- hexagonal NdIr3B2 (P6/mmm, #191): DFT-r2SCAN ρ_calc 15.00 g/cc, E_compound − E_competing phases 31 meV per atom, N(EF) 0.36 per eV per atom
- pyrochlore lutetium titanate: DFT-r2SCAN ρ_calc 7.41 g/cc, cohesion energy 7.04 eV atom⁻¹ [expt.: density = 7290 kg/m³]
- hexagonal lithium borocarbide (P63/mmc, #194): DFT-r2SCAN ρ_calc 2.17 g/cc, E_compound − E_competing phases -87 meV per atom, cohesion energy 5.58 eV atom⁻¹
- hexagonal YPd6Ga4 (P-6m2, #187): DFT-r2SCAN ρ_calc 9.38 g/cc, E_compound − E_competing phases -25 meV per atom, cohesion energy 4.43 eV atom⁻¹, N(EF) 0.50 per eV per atom
- tetragonal La5RuTe4 (I4/m, #87): DFT-r2SCAN ρ_calc 6.46 g/cc, E_compound − E_competing phases 14 meV per atom, cohesion energy 5.03 eV atom⁻¹, N(EF) 0.88 per eV per atom
- orthorhombic TaV3C (Pnma, #62): DFT-r2SCAN ρ_calc 9.48 g/cc, E_compound − E_competing phases 37 meV per atom, cohesion energy 6.26 eV atom⁻¹, N(EF) 0.55 per eV per atom
- CrCo6Ga5 (Cmmm): DFT-r2SCAN ρ_calc 8.96 g/cc, E_compound − E_competing phases 20 meV per atom, cohesion energy 3.97 eV atom⁻¹, N(EF) 0.41 per eV per atom
- monoclinic WAl31Bi16P16 (C2, #5): r2SCAN+rVV10 ρ_calc 4.97 g/cc, E_compound − E_competing phases 147 meV per atom, cohesion energy 3.70 eV atom⁻¹
- AlB2-type chromium diboride (P6/mmm, #191), no spin: DFT-r2SCAN ρ_calc 5.51 g/cc, cohesion energy 5.51 eV atom⁻¹, N(EF) 0.766 per eV per atom [expt.: CrB2 (P6/mmm): density = 5.22 g/cm³ (pycnometry)]
- orthorhombic RbTiWO5F (Ima2, #46): DFT-r2SCAN ρ_calc 5.10 g/cc, E_compound − E_competing phases 31 meV per atom, cohesion energy 5.98 eV atom⁻¹
- rhombohedral Y3S2 (R-3m, #166): DFT-r2SCAN ρ_calc 4.55 g/cc, E_compound − E_competing phases -5 meV per atom, cohesion energy 5.48 eV atom⁻¹, N(EF) 0.35 per eV per atom
- tetragonal Ta3Se2 (I4/mmm, #139): vdW-DF-cx ρ_calc 12.24 g/cc, E_compound − E_competing phases 30 meV per atom, N(EF) 0.42 per eV per atom